First-principles data

Within RPBE, the Ti adatom on Al/Ti-terminated D022 Al3Ti(112) (non-reconstructed surface) (remark: not checked against measurements; its lowest form is Ti on Al's site plus Al adatom; uses lower magnetic states in which it wasn't relaxed; this ideal face wouldn't be stable in equilibrium) is found to have an effective formation energy (against the bulk, stoichiometric crystal at 300 °C) of 1.84 eV. Within PBE0-D3(BJ)//ωB97X-D3(BJ), the gas-phase dissociative electron attachment e⁻ + InMe(NMe2)2 → In(NMe2)2⁻ + CH3 (remark: not checked against measurements) is found to have a thermochemical threshold energy at 0 K of 0.61 eV.